Calculated properties

According to DFT-r2SCAN, V2W2Cr [C2/m] has a mean V Bader volume of 10.6 Å^3, a mean W Bader volume of 18.1 Å^3 and a mean Cr Bader volume of 12.1 Å^3.

According to DFT-r2SCAN, orthorhombic Ba4Sn3O10 [No. 64] has a mean Ba Bader volume of 24.2 Å^3, a mean Sn Bader volume of 9.9 Å^3 and a mean O Bader volume of 15.1 Å^3.

At the DFT-r2SCAN level, TiV4Mo [F-43m] shows a mean Ti Bader volume of 10.8 Å^3, a mean V Bader volume of 13.6 Å^3 and a mean Mo Bader volume of 20.9 Å^3.

According to DFT-r2SCAN, tetragonal LaPdSiN [No. 129] has a mean La Bader volume of 20.6 Å^3, a mean Pd Bader volume of 18.8 Å^3, a mean Si Bader volume of 10.9 Å^3 and a mean N Bader volume of 16.7 Å^3.